With DFT (PBEsol), we obtain for a (11-20) slab of CoPd (R-3m, No. 166) (film 5.3 angstroms in thickness) a magnetic moment of 1.12 μB per atom.

Calculations on FeB (Cmcm, No. 63) with DFT (PBEsol) yield a magnetic moment of 0.57 μB per atom. When FeB (FeB type, Pnma) is measured, the saturation moment per atom is 0.56 μB (bulk magnetic measurements).

With rev-vdW-DF2, we obtain for an isolated sheet of O1-CoO<sub>2</sub> (P-3m1, No. 164) (thickness 1 layer) a magnetic moment of 0.33 μB per atom.

With WC, we obtain for CrPtTe<sub>2</sub> (P-3m1, No. 164) a magnetic moment of 0.82 μB per atom.

Calculations on a film, in (100) orientation, of FeCoNi (approximately 12 Å in thickness, {0001}-oriented in the parent hexagonal frame, manganese in place of the outermost cobalt) with DFT-LDA (remark: doubtful) yield a magnetic moment of 0.55 μB per atom.

Calculations on a (100) film of Pd2Ni3 (about 7 Å thick ({211} on the underlying cubic axes), with In for the outermost Pd) with PW91 yield a magnetic moment of 0.32 μB per atom.

With DFT-LDA, we obtain for a film, in (100) orientation, of MnO<sub>2</sub> (thickness ≈ 9 Å, Se substituted for the outermost O) a magnetic moment of 0.95 μB per atom.

With DFT (PBE), we obtain for a (11-20) slab of PdNi (R-3m, No. 166) (film 6.6 angstroms in thickness) a magnetic moment of 0.54 μB per atom.

Calculations on an isolated sheet of 2H-VS<sub>2</sub> (2 layers thick) with DFT-LDA yield a magnetic moment of 0.22 μB per atom.

Calculations on TiCo<sub>5</sub> (R32, No. 155) with DFT (PBE) (remark: doubtful) yield a magnetic moment of 0.89 μB per atom.

With HSE06 hybrid DFT, we obtain for a (11-20) slab of MnZnS<sub>2</sub> (P3m1, No. 156) (film 5.8 angstroms in thickness) (remark: not the ground state) a magnetic moment of 1.25 μB per atom.

With DFT-LDA, we obtain for CoNi<sub>2</sub>Cu (P4mm, No. 99) a magnetic moment of 0.66 μB per atom.